Simulation summary

| Compound | System | Functional | Remark | Result |
|---|---|---|---|---|
| gaseous NbOF | name: fluorooxoniobium | G0W0@ωB97X-D3(BJ)//ωB97X-D3(BJ) | not checked against measurements | binding energy of occupied level 7 (counted from the highest, with levels of like energy grouped) 14.7 eV; binding energy of occupied level 8 (counted from the highest, with levels of like energy grouped) 15.2 eV; binding energy of occupied level 9 (counted from the highest, with levels of like energy grouped) 27.1 eV; binding energy of occupied level 10 (counted from the highest, with levels of like energy grouped) 34.9 eV |
| gaseous ReOCl2 | name: dichlorooxorhenium | G0W0@ωB97X-D3(BJ)//ωB97X-D3(BJ) | not checked against measurements | binding energy of occupied level 7 (counted from the highest, with levels of like energy grouped) 13.0 eV; binding energy of occupied level 8 (counted from the highest, with levels of like energy grouped) 13.3 eV; binding energy of occupied level 9 (counted from the highest, with levels of like energy grouped) 13.6 eV; binding energy of occupied level 10 (counted from the highest, with levels of like energy grouped) 14.7 eV; binding energy of occupied level 11 (counted from the highest, with levels of like energy grouped) 14.9 eV; binding energy of occupied level 12 (counted from the highest, with levels of like energy grouped) 15.5 eV |
| gaseous SiF(OMe)2 | name: fluorodimethoxosilicon | G0W0@ωB97X-D3(BJ)//ωB97X-D3(BJ) | not checked against measurements | binding energy of occupied level 7 (counted from the highest, with levels of like energy grouped) 15.2 eV; binding energy of occupied level 8 (counted from the highest, with levels of like energy grouped) 15.5 eV; binding energy of occupied level 9 (counted from the highest, with levels of like energy grouped) 15.6 eV; binding energy of occupied level 10 (counted from the highest, with levels of like energy grouped) 16.0 eV; binding energy of occupied level 11 (counted from the highest, with levels of like energy grouped) 16.2 eV; binding energy of occupied level 12 (counted from the highest, with levels of like energy grouped) 16.4 eV |
| gaseous PtI | name: platinum monoiodide | G0W0@ωB97X-D3(BJ)//ωB97X-D3(BJ) | not checked against measurements | binding energy of occupied level 7 (counted from the highest, with levels of like energy grouped) 11.6 eV; binding energy of occupied level 8 (counted from the highest, with levels of like energy grouped) 12.3 eV; binding energy of occupied level 9 (counted from the highest, with levels of like energy grouped) 20.6 eV |
| gaseous TiCl3(NH3) | name: amminetrichlorotitanium | G0W0@ωB97X-D3(BJ)//ωB97X-D3(BJ) | not checked against measurements | binding energy of occupied level 7 (counted from the highest, with levels of like energy grouped) 12.0 eV; binding energy of occupied level 8 (counted from the highest, with levels of like energy grouped) 12.3 eV; binding energy of occupied level 9 (counted from the highest, with levels of like energy grouped) 13.0 eV; binding energy of occupied level 10 (counted from the highest, with levels of like energy grouped) 14.6 eV; binding energy of occupied level 11 (counted from the highest, with levels of like energy grouped) 19.1 eV; binding energy of occupied level 12 (counted from the highest, with levels of like energy grouped) 23.8 eV |
| gaseous La(tBu)Cl2 | name: (tert-butyl)dichlorolanthanum | G0W0@ωB97X-D3(BJ)//ωB97X-D3(BJ) | not checked against measurements | binding energy of occupied level 7 (counted from the highest, with levels of like energy grouped) 13.6 eV; binding energy of occupied level 8 (counted from the highest, with levels of like energy grouped) 14.0 eV; binding energy of occupied level 9 (counted from the highest, with levels of like energy grouped) 14.4 eV; binding energy of occupied level 10 (counted from the highest, with levels of like energy grouped) 15.6 eV; binding energy of occupied level 11 (counted from the highest, with levels of like energy grouped) 18.2 eV; binding energy of occupied level 12 (counted from the highest, with levels of like energy grouped) 22.7 eV |
| gaseous AsOI2 | name: diiodooxoarsenic | G0W0@ωB97X-D3(BJ)//ωB97X-D3(BJ) | not checked against measurements | binding energy of occupied level 7 (counted from the highest, with levels of like energy grouped) 10.8 eV; binding energy of occupied level 8 (counted from the highest, with levels of like energy grouped) 11.1 eV; binding energy of occupied level 9 (counted from the highest, with levels of like energy grouped) 11.2 eV; binding energy of occupied level 10 (counted from the highest, with levels of like energy grouped) 12.4 eV; binding energy of occupied level 11 (counted from the highest, with levels of like energy grouped) 13.2 eV; binding energy of occupied level 12 (counted from the highest, with levels of like energy grouped) 13.4 eV |
| gaseous Ta(OH)2 | name: dihydroxotantalum | G0W0@ωB97X-D3(BJ)//ωB97X-D3(BJ) | not checked against measurements; a ground state's spin is unsure | binding energy of occupied level 7 (counted from the highest, with levels of like energy grouped) 18.8 eV; binding energy of occupied level 8 (counted from the highest, with levels of like energy grouped) 30.3 eV; binding energy of occupied level 9 (counted from the highest, with levels of like energy grouped) 31.2 eV |
| gaseous SF5Br | name: bromopentafluorosulfur | G0W0@ωB97X-D3(BJ)//ωB97X-D3(BJ) | - | binding energy of occupied level 7 (counted from the highest, with levels of like energy grouped) 17.9 eV; binding energy of occupied level 8 (counted from the highest, with levels of like energy grouped) 18.7 eV; binding energy of occupied level 9 (counted from the highest, with levels of like energy grouped) 19.2 eV |
| gaseous Ir(NO) | name: nitrosyliridium | G0W0@ωB97X-D3(BJ)//ωB97X-D3(BJ) | not checked against measurements | binding energy of occupied level 7 (counted from the highest, with levels of like energy grouped) 36.9 eV |
| gaseous Fe(CO) | name: carbonyliron | G0W0@ωB97X-D3(BJ)//ωB97X-D3(BJ) | not checked against measurements; a ground state's spin is unsure | binding energy of occupied level 7 (counted from the highest, with levels of like energy grouped) 15.7 eV; binding energy of occupied level 8 (counted from the highest, with levels of like energy grouped) 16.1 eV; binding energy of occupied level 9 (counted from the highest, with levels of like energy grouped) 19.2 eV; binding energy of occupied level 10 (counted from the highest, with levels of like energy grouped) 35.1 eV |
| gaseous C6HF5 | name: pentafluorobenzene | G0W0@ωB97X-D3(BJ)//ωB97X-D3(BJ) | - | binding energy of occupied level 7 (counted from the highest, with levels of like energy grouped) 16.2 eV; binding energy of occupied level 8 (counted from the highest, with levels of like energy grouped) 16.7 eV; binding energy of occupied level 9 (counted from the highest, with levels of like energy grouped) 16.8 eV; binding energy of occupied level 10 (counted from the highest, with levels of like energy grouped) 17.4 eV; binding energy of occupied level 11 (counted from the highest, with levels of like energy grouped) 18.0 eV; binding energy of occupied level 12 (counted from the highest, with levels of like energy grouped) 18.1 eV |